Formula & Symmetry & Theory & abs(m_spin) on W (SOC) [μB] & net spin moment with SOC [μB per formula unit] \\
\hline
Co2Ti3W(PO4)6 & R3 & r²SCAN+U & 1.39 & 2.04 \\